r2SCAN+rVV10 run on Y18.18Si18.18O63.64 glass (at.%) (remark: a learned potential made the glass) finished: harmonic cV at 100 K = 0.218 J/(g K), harmonic cV at 150 K = 0.331 J/(g K), harmonic cV at 200 K = 0.420 J/(g K), harmonic cV at 250 K = 0.488 J/(g K), harmonic cV at 300 K = 0.543 J/(g K), harmonic cV at 400 K = 0.620 J/(g K)
r2SCAN+rVV10 run on Si63C10N27 glass (at.%, 2.537 g/cc) (remark: a learned potential made the glass; this method failed its lab check; its conductivities tend to be low) finished: Allen–Feldman thermal conductivity κAF at T = 100 K = 0.419 W/m-K, Allen–Feldman thermal conductivity κAF at T = 150 K = 0.608 W/m-K, Allen–Feldman thermal conductivity κAF at T = 200 K = 0.730 W/m-K, Allen–Feldman thermal conductivity κAF at T = 250 K = 0.810 W/m-K, Allen–Feldman thermal conductivity κAF at T = 400 K = 0.927 W/m-K, Allen–Feldman thermal conductivity κAF at T = 500 K = 0.961 W/m-K
r2SCAN+rVV10 run on amorphous C79H21 at 2.171 g/cm³ (remark: a learned potential made the glass) finished: harmonic cV at 100 K = 0.138 J/(g K), harmonic cV at 150 K = 0.289 J/(g K), harmonic cV at 200 K = 0.462 J/(g K), harmonic cV at 250 K = 0.645 J/(g K), harmonic cV at 300 K = 0.825 J/(g K), harmonic cV at 400 K = 1.15 J/(g K)
r2SCAN run on Al25Hf12.5O62.5 glass (at.%), Al-site S, mean across sites (remark: the same calculation in HSE06 failed its lab check; a learned potential made the glass) finished: E(3+/2+) - E_VBM = 2.61 eV, E(2+/+) - E_VBM = 0.13 eV, E(+/0) - E_VBM = 2.75 eV, E(3+/+) - E_VBM = 1.37 eV